Simulation summary

Calculations on a substitutional Er impurity at the Hg site in aktashite (Cu6Hg3As4S12) (in the growth regime where the defect forms most readily) with r2SCAN with HSE06 band edges (remark: further charges may be stable) yield a formation energy ΔE_f with the Fermi level at the center of the bandgap of 1.64 eV. Calculations on Sc on Ga's site in Sc3Ga5O12 [Ia-3d] (site 16a at 0 0 0, in the growth that favours it most) with r2SCAN with HSE06 band edges (remark: further charges may be stable) yield a formation energy ΔE_f with the Fermi level at the center of the bandgap of 0.43 eV.